LaPd2SnSb (space group P4/nmm)
functional: r²SCAN
mean Bader basin volume (La): 23.7 Å³
mean Bader basin volume (Pd): 22.1 Å³
mean Bader basin volume (Sn): 23.0 Å³
mean Bader basin volume (Sb): 24.2 Å³